monoclinic ZrO2 in P21/c, Y on Zr's site, charge -1
functional: r²SCAN
mean Bader charge on 5 Zr atoms at 3.5 Å from the defect centre: 2.65 e
Bader charge of one Zr atom 3.6 Å from the defect center: 2.65 e
Bader charge of one O atom 3.6 Å from the defect center: -1.30 e
Bader charge of one Zr atom 3.9 Å from the defect center: 2.65 e
Bader charge of one Zr atom 4.0 Å from the defect center: 2.65 e